DFT results

## (-111) surface of monoclinic HfO2, bare at first, then loaded with 10.7 HCl per nm², 1.31 nm² cell
r2SCAN+rVV10 results
remark: a rebuilt layer, which a real surface needn't reach
initial mean Bader charge of surface Hf later bonded to 1 added Cl: 2.69 e
mean net atomic charge (Bader) after modification, surface Hf with 1 added Cl neighbors: 2.70 e
initial mean bond distance to back-bonded O neighbours, intact bonds, for surface Hf that takes up 1 added Cl: 2.160 Å
mean Hf–O back-bond length after modification, intact back bonds of surface Hf bonded to 1 added Cl: 2.132 Å

## one added water molecule (whole or as two hydroxyls) in amorphous In-Zn oxide (In:Zn = 1:1), charge 0, as two hydroxyls, with O bonded to Zn at 1.98 Å, Zn at 2.08 Å, In at 2.32 Å, and O bonded to Zn at 2.03 Å, Zn at 2.03 Å, In at 2.24 Å
DFT-r2SCAN results
remark: a learned potential made the glass
harmonic wavenumber of the highest localised defect vibration (host immobilised): 3577 cm⁻¹
average net Bader charge on that O: -1.27 e